orthorhombic MgHg₂S₃ [Imm2, No. 44] / r2SCAN / formation energy per atom -0.7 eV per atom
hexagonal WNi₂ [P6/mmm, No. 191] / AM05 / formation energy per atom -0.1 eV per atom
monoclinic ordered Al₀.₅Ga₁.₅PBi [C2, No. 5] / r2SCAN / formation energy per atom -0.2 eV per atom
Ga2Al2P3As [Pmm2] / r2SCAN / formation energy per atom -0.6 eV per atom
monoclinic K₂MgZrS₄ [P2/m, No. 10] / vdW-DF3-opt1 / formation energy per atom -1.7 eV per atom
tetragonal TiNbNi [I4mm, No. 107] / r2SCAN / formation energy per atom -0.2 eV per atom
Cd3MnSe4 [R3m] / LDA (remark: not the ground state) / formation energy per atom -0.5 eV per atom
tetragonal AuInS₂ [P4̄m2, No. 115] / r2SCAN+SOC / formation energy per atom -0.4 eV per atom
monoclinic ordered Zr₀.₂₅Ti₀.₇₅Si [Cm, No. 8] / PBEsol (remark: doubtful: it relaxed to a cell whose proportions differ from the given one's by over 8%) / formation energy per atom -0.9 eV per atom
orthorhombic YCo₄Sn [Cmmm, No. 65] / r2SCAN+rVV10 / formation energy per atom -0.2 eV per atom
rhombohedral ordered ZnS₀.₂₅Se₀.₅Te₀.₂₅ [R3m, No. 160] / PET-OMat-S (machine-learned potential) / formation energy per atom -0.6 eV per atom
AgNi2Au2Sn [Imm2] / r2SCAN+rVV10 / formation energy per atom 0.1 eV per atom
hexagonal potassium diiodoaurate(I) [P6₃/mmc, No. 194] / PET-OMAD-S (machine-learned potential) / formation energy per atom -0.7 eV per atom
Mg3Zn4S7 [R3m] / PET-OMat-S (machine-learned potential) / formation energy per atom -1.1 eV per atom
orthorhombic IrAl₅ [Pmmm, No. 47] / HSE06 / formation energy per atom -0.4 eV per atom
InB3P2Sb2 [P3m1] / RPA@r2SCAN / formation energy per atom 0.2 eV per atom
CaYPt4Zn2 [P-6m2] / N12 / formation energy per atom -0.7 eV per atom
double perovskite LiLa₂TaO₆ / MACE-MPA-0 (machine-learned potential) / formation energy per atom -3.3 eV per atom
Cu2VS4 [P-42m] / SCAN+rVV10 / formation energy per atom -0.6 eV per atom
tetragonal SrAlAgSn₂ [I4̄m2, No. 119] / WC (remark: doubtful: it relaxed to a cell whose proportions differ from the given one's by over 8%) / formation energy per atom -0.3 eV per atom
TaMoCN [Pmn21] / mBEEF (remark: doubtful: it includes the strain energy of another functional's geometry) / formation energy per atom -0.4 eV per atom
tetragonal La₅ScIn₂N₂ [I4/mmm, No. 139] / HSE06 / formation energy per atom -1.0 eV per atom
tetragonal Zn₂OS [I4̄2d, No. 122] / MACE-MPA-0+D3(BJ) (machine-learned potential) / formation energy per atom -1.2 eV per atom
C15 LaCo₂ [Fd3̄m, No. 227] / rVV10 / formation energy per atom 0.0 eV per atom